First-principles data

PBEsol ΔSCF on r²SCAN+rVV10 geometries predicts that a surface Cu atom (bonded to 9 Cu, and to W of the adsorbate; 0.2 Å below the adsorbate-free surface's top heavy atom) beside intact adsorbed WCl5 on clean Cu(111) (adsorbed at a surface density of 1.14 × 10¹⁴ per cm²) (remark: its lab check passed, but had no case like this; may be in another magnetic state) has a Cu 2p3/2 core-level binding energy (CLBE, Fermi-level reference, aligned to one measured peak) of 932.73 eV and an EB(Cu 2p3/2) − EB(substrate Cu 2p3/2) of -0.08 eV. r2SCAN gives an O atom (bonded to 2 In and 2 Zn; 3.04 Å from the defect) at an O vacancy (charge +2; the missing O was bonded to 2 In and 1 Zn; nearest metals Zn at 2.1 Å, In at 2.5 Å, In at 2.5 Å, Zn at 2.6 Å and In at 3.4 Å) in amorphous In-Zn-O with In:Zn = 5:1 (remark: not checked against measurements; a learned potential made the glass; without the cell's charged background, about 0.2 eV higher per unit of positive charge; with the core hole its sign may differ) a ΔEB(O 1s, initial state) with respect to the pristine-film O average of -0.09 eV and an initial-state chemical shift of the O 1s XPS binding energy from the same atom's defect-free value of 0.17 eV. PBE0-D3(BJ)//ωB97X-D3(BJ) gives the gas-phase formation of RhI3 and HCl from RhClI2 and HI by protonolysis (remark: the same calculation in ωB97M-V missed its lab check on activation energies; a ground state's spin is unsure) a 298 K activation enthalpy for the singlet channel measured from the separated-reactant asymptote of -48.0 kJ/mol. r²SCAN+rVV10 predicts that a free-standing HfO2 slab (parent phase: polar orthorhombic Pca21, orientation: (111), cation layers: 10) (polarized along c, with F⁻ adsorbates on the positive surface and fluorine substituted for oxygen on the negative, each at a coverage of 1 per 45 Å²) (remark: not checked against measurements) has an effective co-ordination number of cation layer 1, counting inwards from the face with positive bound polarisation charge of 5.8, an effective co-ordination number of cation layer 2, counting inwards from the face with positive bound polarisation charge of 6.8, an effective co-ordination number of cation layer 3, counting inwards from the face with positive bound polarisation charge of 6.8, an effective co-ordination number of cation layer 4, counting inwards from the face with positive bound polarisation charge of 6.8, an effective co-ordination number of cation layer 5, counting inwards from the face with positive bound polarisation charge of 6.8 and an effective co-ordination number of cation layer 6, counting inwards from the face with positive bound polarisation charge of 6.8. r²SCAN+rVV10 gives (K,Ta)-substituted perovskite CaTiO3 with 1 K_Ca and 1 Ta_Ti in a 8-f.u. cell (space group P1, single quasi-random configuration, relaxed stress-free cell) (remark: not checked against measurements) an effective number of neighbours coordinating potassium of 9.7, a maximum K displacement from the ideal position of 0.05 angstrom, an average Ti bond length of 1.950 angstrom, a minimum bond length around Ti of 1.849 angstrom, an effective number of neighbours coordinating titanium of 5.9 and a maximum Ti displacement from the ideal position of 0.11 angstrom. r2SCAN predicts that a Si₂Ge≡Ge• centre near the SiO2/relaxed Si0.5Ge0.5(001) interface (0.5 Å into the Si0.5Ge0.5 from interface 2, total charge +1, reaction: Ge-H + H in a bond of the channel → bare Ge + H2) (remark: one path at one site in one model; the same calculation in HSE06 missed its lab check) has a reverse barrier of 0.87 eV. rev-vdW-DF2 gives an ordered monolayer of the carboxylic acid C12H24O3 (R-COOH → RCOO* + H*, R = 11-hydroxyundecyl, H* on a surface anion) on bare rutile TiO2(110) (remark: not checked against measurements; sensitive to the slab's thickness; a small difference, which magnifies errors; at one density or more, not every molecule is bonded to the surface; at one density or more, protons moved, so the layer isn't quite the equation's product) a ΔE per added molecule (3.49 → 5.23 molecules/nm², ΔE < 0 favorable) of -1.9 eV. HSE06 on r²SCAN geometries predicts that an In atom (bonded to 5 O; to 6 O without the defect; 2.29 Å from the defect) at an O vacancy holding one H (charge +1; as H on metal; the missing O was bonded to 1 In, 1 Ga and 1 Zn; nearest metals Ga at 1.7 Å, Zn at 1.8 Å, In at 2.3 Å, Zn at 3.4 Å and In at 3.5 Å) in amorphous indium gallium zinc oxide with an atomic ratio of In:Ga:Zn = 5:1:3 (remark: such values missed their lab check, which had only other elements; a learned potential made the glass) has a C_Q(¹¹⁵In) of 278 MHz. r²SCAN+rVV10 gives a free-standing ZrO2 slab (parent phase: polar orthorhombic Pca21, orientation: (001), cation layers: 6) (polar axis c, each 1 by 2 cell of 53 Å² takes up 2 OH⁻ on the positive face and as many H⁺ on the negative, and has 1 O vacancy plus mid-film doping with 1 Mg for Zr) (remark: not checked against measurements; the doped film is only metastable) a ⟨ECoN⟩ of Mg of 5.0, an average Mg bond length of 2.119 angstrom, an average net Bader charge per Mg atom of 1.71 e, a smallest separation between magnesium and a vacant oxygen site of 2.11 angstrom and a mean change in the vectors of bonds distant from the dopant sites of 0.10 angstrom. ωB97X-D3(BJ) gives the formation of Rh(SiH3)2Cl3 from RhCl3 and Si2H6 by gas-phase oxidative addition (remark: a species has a lower, rearranged form; an atom bridges the metal and another atom in the product; a species is a high-lying triplet, not what would really form) a length of the broken Si–Si bond at the product geometry of 3.02 angstrom, a Si–Si Mayer bond order in the product (cleaved bond) of 0.10, a d(Rh-Si), shorter new bond, product of 2.38 angstrom, a rhodium–silicon Mayer bond order, shorter new bond in the product of 0.76, an equilibrium Rh-Si distance of the longer new bond in the product of 2.43 angstrom and a product Rh-Si Mayer bond order, longer of the new bonds of 0.72. r2SCAN gives the (0001) face of hexagonal TiB2 (titanium diboride) (space group P6/mmm) (AlB2-type structure, relaxed 1×1 slab of 16.1 Å, cut between atomic planes spaced 1.61 Å, one face ending in Ti and the other in B, B-terminated face, Ti atom 1.50 Å deeper than the outermost atom) (remark: r2SCAN probably overstates the clean faces' magnetism) an outward displacement from the ideal bulk position of 0.05 angstrom, a lateral atomic relaxation from the bulk-truncated position of 0.00 angstrom, a Bader charge of 1.56 e, a shortest Ti-B interatomic distance of 2.303 angstrom and a local magnetic moment of 0.00 μB. HSE06 gives interstitial W in orthorhombic Sb2Se3 (space group Pnma) (with the pure elements as reservoirs) (remark: a lower state may be missing; a hybrid suits this metal reservoir poorly; not checked against measurements) a formation energy ΔEf with the Fermi level at the center of the bandgap of 1.70 eV, a ground-state defect charge for EF − EV = Eg/2 of 3 e, an E_f(q = +5, EF = E_VBM) of -1.56 eV, an E_f(q = +3, EF = E_VBM) of -0.47 eV, an E_f(q = -1, EF = E_VBM) of 3.44 eV and an E_f(q = -2, EF = E_VBM) of 4.64 eV. RPBE//rev-vdW-DF2 gives the reaction SiHCl3* → SiCl3* + H* on Co/Si-terminated CoSi(100) precovered with 3.4 CH2CHCH2 per nm² (1.17 nm² cell) (remark: the layer rearranges into a higher form than its reference, and a lower one may exist; the reactant is unbound in this method, so this means little) an ETS − EIS, with the adsorbed reactant as initial state of 0.12 eV. transition-state theory on r²SCAN+rVV10 predicts that Co/Al(111) (single adatom, 3% biaxial compression) (remark: not checked against measurements; the adatom is metastable, as it's lower once it enters or rearranges the surface; functionals disagree on its spin) has an adatom hop rate per path along the easy diffusion direction at 25 °C of 3.1e+10 s⁻¹ and an adatom hop rate per path along the easy diffusion direction at 100 °C of 8.2e+10 s⁻¹. r²SCAN on HSE06 geometries predicts that the Zr_Al-Ge_Al complex in wurtzite aluminum nitride (charge +1, spin 1/2, about Cs symmetry, nucleus: Zr with 5 N at 2.04 to 2.71 Å, part of the defect and with the most spin) (remark: this charge is never the stable one) has a net unpaired spin inside the atomic Voronoi polyhedron of 0.584 electrons. harmonic transition-state theory on r²SCAN+rVV10//rev-vdW-DF2 predicts that the Hf(HCl)(NH2)Cl2* fragmentation step giving Hf(NH2)Cl2* + HCl* on a HfN(100) slab with an Hf/N mixed termination (remark: the same calculation in rev-vdW-DF2 missed its lab check on barriers; freeing the products takes more than this barrier; a reactant or product has no intact minimum; further bonds break past the saddle) has a log10 kf(200 °C) in s⁻¹ of 9.0, a log10 kf(300 °C) in s⁻¹ of 9.6 and a log10 kf(400 °C) in s⁻¹ of 10.0. PBEsol predicts that the band of the bend of OH bonded to Hf (one mode per cell) at the reacting site after the step Hf-O-H* + Ti(OMe)4 → Hf-O-Ti(OMe)3* + MeOH (earlier: HfCl4 binds at O-H and loses Cl as HCl, then H2O replaces the grafted group's Cl with OH, releasing HCl (three times)) on (101) surface of α-cristobalite SiO2 with 4.9 Q³ silanols/nm² (in-plane cell area of 1.6 nm²) (remark: not checked against measurements; the product may have lower forms; less sure, as it couples to atoms that were held) has a per-cell infrared absorption intensity for light polarized normal to the surface of 62 km/mol. rev-vdW-DF2 predicts that AlH(acac) adsorbed on Al/Ru-terminated RuAl(110) (acac: acetylacetonate) has a q_ads (Bader) of 0.80 e, an adsorbate-induced work function change, one adsorbate per 1.01 nm² of -1.28 eV and a highest unscaled harmonic adsorbate frequency ω_max of 3118 cm⁻¹. RPBE on r²SCAN geometries gives Sc migration by the vacancy mechanism in HfB2 (space group P6/mmm) (on Hf's site, paired with a vacancy of Hf, rich limits set by the pure elements or spontaneous vacancies, ignoring other compounds) (remark: the same calculation in r2SCAN missed its lab check; may not be converged with the cell's size; diffusion in real samples may be far faster) a diffusion activation energy at the equilibrium vacancy concentration under Hf-rich conditions of 10.70 eV and a diffusion activation energy at the equilibrium vacancy concentration under B-rich conditions of 7.77 eV. ωB97M-V//ωB97X-D3(BJ) predicts that the gas-phase reaction Ru(cyclo[CHCHCHCHN])(EtCp) + Si(OH)3(Si(OH)3) → Ru(Si(OH)3)(EtCp) + Si(OH)3(cyclo[NCHCHCHCH]) (second reactant: a molecular model of an oxygen vacancy, which is an Si-Si bond; surface modeled: silica) (remark: another of the model's groups binds in the highest saddle, which may lie too low) has a κ_Eckart (highest TS, 100 °C) of 1, a κ_Eckart (highest TS, 200 °C) of 1, a κ_Eckart (highest TS, 300 °C) of 1 and a κ_Eckart (highest TS, 400 °C) of 1. harmonic transition-state theory on RPBE//rev-vdW-DF2 gives the OCCH2CC(O)O* fragmentation step giving CH2CC(O)O* + CO* on an Ir(100) slab a log10 kf(200 °C) in s⁻¹ of 6.4, a log10 kf(300 °C) in s⁻¹ of 7.7, a log10 kf(400 °C) in s⁻¹ of 8.6 and a log10(k_rev/s⁻¹) at 300 °C, per site at unit coverages of -1.6. r2SCAN gives the (10-11)[1-210] symmetric tilt grain boundary in hcp Ru (pulled along its normal at 0 K with the lateral lattice held, 28-site bicrystal 2.7 Å across at its narrowest with boundaries 14 Å apart, 450 eV cutoff, strain counted from the clean bicrystal's length) a length of the most elongated Ru–Ru bond at 0% strain of 2.89 angstrom and a maximum void radius under 0% tensile strain, atomic radii not subtracted of 1.9 angstrom. binary-encounter-Bethe (BEB) theory on G0W0 levels//ωB97X-D3(BJ) gives gaseous Hf(CF3)(NMe2)3 (name: tris(dimethylamido)(trifluoromethyl)hafnium) (remark: not checked against measurements) a total electron-impact ionization cross section at 10 eV of 0.593 Å², a total electron-impact ionization cross section at 12 eV of 1.81 Å², a total electron-impact ionization cross section at 15 eV of 4.52 Å², a total electron-impact ionization cross section at 20 eV of 11.6 Å², a total electron-impact ionization cross section at 30 eV of 22.6 Å² and a total electron-impact ionization cross section at 50 eV of 32.2 Å². RPBE//rev-vdW-DF2 gives the decomposition of adsorbed cyclo[C(CH3)CH2CH2CH2CH2] into the adsorbates cyclo[C(CH3)CH2CH2CH2CH] and H on ScSi(010) terminated by Sc and Si (unit cell with c < a < b) an ETS − EIS, with the adsorbed reactant as initial state of 0.74 eV.